crystal & symmetry & case & method & remark & result \\
\hline
3C-SiC & F-43m & Cr on Si's site, 3C polytype, charge 0, spin 1, about Td symmetry, nucleus: Si with 4 C at 1.89 Å, 4.36 Å from the atom with the most spin, mean of 6 alike & PBEsol on HSE06 geometries & - & atomic spin population (Voronoi partitioning) 0.000 electrons \\
monoclinic zirconia & - & oxygen vacancy paired with a lanthanum atom occupying a zirconium lattice site, charge -2, spin 1/2, on the O site with 3 Zr at a mean 2.09 Å, about C1 symmetry, nucleus: La with 7 O at 2.26 to 3.16 Å, part of the defect, 3.57 Å from the atom with the most spin & DD-PBE0 on HSE06 geometries & - & atomic spin population (Voronoi partitioning) 0.019 electrons \\
zinc-blende GaAs & F-43m & Si on As's site next to a vacancy of Ga, charge -1, spin 1/2, about Cs symmetry, nucleus: Si with 3 Ga at 2.40 Å, part of the defect, 4.15 Å from the atom with the most spin & DD-PBE0 on HSE06 geometries & this charge is never the stable one & atomic spin population (Voronoi partitioning) 0.002 electrons \\
hexagonal La2O3 & P-3m1 & Si on La's site next to Y on La's site, charge 0, spin 1/2, about Cs symmetry, nucleus: La with 7 O at 2.35 to 2.75 Å, 6.64 Å from the atom with the most spin, mean of 2 alike & PBEsol on HSE06 geometries & this charge is never the stable one & atomic spin population (Voronoi partitioning) 0.005 electrons \\
tetragonal germanium dioxide & - & mercury atom occupying a germanium lattice site, charge +1, spin 1/2, about D2h symmetry, nucleus: Hg with 6 O at 2.00 to 2.08 Å, part of the defect and with the most spin & PBEsol on HSE06 geometries & - & atomic spin population (Voronoi partitioning) 0.237 electrons \\
diamond cubic Si & Fd-3m & Al on Si's site next to Se on Si's site, charge 0, spin 1/2, about C3v symmetry, nucleus: Si with 4 Si at 2.35 to 2.36 Å, 5.81 Å from the atom with the most spin, mean of 6 alike & PBEsol on HSE06 geometries & probably depends on the cell's size & atomic spin population (Voronoi partitioning) 0.008 electrons \\
hafnium oxide & Pca2_1 & tantalum atom occupying a hafnium lattice site, charge 0, spin 1/2, about C1 symmetry, nucleus: Ta with 7 O at 2.02 to 2.25 Å, part of the defect and with the most spin & DD-PBE0 on HSE06 geometries & the electron may be partly the host's own & atomic spin population (Voronoi partitioning) 0.699 electrons \\
cubic Y2O3 & Ia-3 & Ge on Y's site next to interstitial H, charge +1, spin 1/2, on the Y site with 6 O at a mean 2.28 Å, about C1 symmetry, nucleus: Y with 6 O at 2.22 to 2.33 Å, 3.71 Å from the atom with the most spin & PBEsol on HSE06 geometries & this charge is never the stable one & atomic spin population (Voronoi partitioning) 0.010 electrons \\
beta-gallium oxide & - & potassium atom occupying a gallium lattice site, charge +1, spin 3/2, on the Ga site with 4 O at a mean 1.84 Å, about C1 symmetry, nucleus: K with 6 O at 2.22 to 3.22 Å, part of the defect, 2.22 Å from the atom with the most spin & PBEsol on HSE06 geometries & a lower, rearranged state exists & atomic spin population (Voronoi partitioning) 0.052 electrons \\
beta-silicon nitride & - & hafnium atom occupying a silicon lattice site paired with a germanium atom occupying a silicon lattice site, charge -1, spin 1/2, about C1 symmetry, nucleus: Si with 4 N at 1.68 to 1.78 Å, 2.89 Å from the atom with the most spin, the higher in isotropic coupling's size of 2 such & r²SCAN on HSE06 geometries & this charge is never the stable one & atomic spin population (Voronoi partitioning) 0.111 electrons \\
wurtzite aluminum nitride & - & titanium atom occupying an aluminum lattice site paired with a sulfur atom occupying a nitrogen lattice site, charge +1, spin 1/2, about Cs symmetry, nucleus: Al with 4 N at 1.85 to 1.94 Å, 2.72 Å from the atom with the most spin & HSE06 & - & atomic spin population (Voronoi partitioning) 0.006 electrons \\
zinc-blende SiGe & F-43m & Fe on Si's site, an ordered alloy, charge -2, spin 2, about Td symmetry, nucleus: Ge with 4 Si at 2.40 Å, 9.09 Å from the atom with the most spin, mean of 12 alike & r²SCAN on HSE06 geometries & - & atomic spin population (Voronoi partitioning) -0.002 electrons \\
α-quartz silica & - & technetium atom occupying a silicon lattice site, charge 0, spin 1/2, about C2 symmetry, nucleus: Tc with 4 O at 1.85 to 1.86 Å, part of the defect and with the most spin & r²SCAN on HSE06 geometries & the ground state is unsure & atomic spin population (Voronoi partitioning) 0.744 electrons \\
germanium-I & - & platinum at a substitutional site, at the measured lattice, charge +1, spin 1/2, about C3v symmetry, nucleus: Ge with 4 Ge at 2.45 Å, 8.05 Å from the atom with the most spin, mean of 3 alike & PBEsol on HSE06 geometries & sensitive to the k-mesh & atomic spin population (Voronoi partitioning) 0.008 electrons \\
wurtzite gallium nitride & - & interstitial fluorine paired with an iron atom occupying a gallium lattice site, charge -1, spin 5/2, about Cs symmetry, nucleus: Fe with 1 F at 1.95 Å and 4 N at 1.98 to 2.06 Å, part of the defect and with the most spin & r²SCAN on HSE06 geometries & - & atomic spin population (Voronoi partitioning) 4.026 electrons \\
HZO & Pc & tungsten atom occupying a hafnium lattice site paired with a lanthanum atom occupying a zirconium lattice site, polar orthorhombic phase, Hf and Zr in alternate (001) planes, charge -1, spin 1, about C1 symmetry, nucleus: Hf with 7 O at 2.02 to 2.26 Å, 3.47 Å from the atom with the most spin & DD-PBE0 on HSE06 geometries & - & atomic spin population (Voronoi partitioning) 0.003 electrons \\
rutile tin dioxide & P4_2/mnm & cobalt atom occupying a tin lattice site, charge 0, spin 1/2, about D2h symmetry, nucleus: Sn with 6 O at 2.05 to 2.08 Å, 3.15 Å from the atom with the most spin, mean of 2 alike & HSE06 & - & atomic spin population (Voronoi partitioning) 0.000 electrons; integrated d spin density inside the atomic PAW sphere -0.001 electrons \\
Si2N2O & Cmc21 & Co on Si's site, charge -2, spin 3/2, about C1 symmetry, nucleus: Si with 1 O at 1.64 Å and 3 N at 1.64 to 1.74 Å, 2.98 Å from the atom with the most spin & HSE06 & - & atomic spin population (Voronoi partitioning) 0.006 electrons; local p-channel spin population (PAW-sphere projection) 0.002 electrons; integrated d spin density inside the atomic PAW sphere 0.002 electrons \\
zinc blende indium phosphide & - & gold atom occupying an indium lattice site, charge +1, spin 3/2, about Td symmetry, nucleus: In with 4 P at 2.56 Å, 7.24 Å from the atom with the most spin, mean of 12 alike & HSE06 & the ground state is unsure & atomic spin population (Voronoi partitioning) 0.001 electrons; local p-channel spin population (PAW-sphere projection) 0.002 electrons \\
corundum (alumina) & - & aluminum vacancy paired with a hafnium atom occupying an aluminum lattice site, charge +2, spin 2, about C1 symmetry, nucleus: Hf with 6 O at 1.93 to 2.22 Å, part of the defect, 4.4 Å from the atom with the most spin & DD-PBE0 on HSE06 geometries & the ground state is unsure & atomic spin population (Voronoi partitioning) -0.003 electrons \\
HfSiO4 & I41/amd & Sn on Hf's site, charge -1, spin 1/2, about D2d symmetry, nucleus: Sn with 8 O at 2.20 to 2.40 Å, part of the defect and with the most spin & DD-PBE0 on HSE06 geometries & this charge is never the stable one & atomic spin population (Voronoi partitioning) 0.453 electrons \\